With DFT-r2SCAN, we obtain for ordered SnHf0.5Ti0.5O3 (Fm-3m, No. 225) an atomic volume of 12.9 A^3/atom.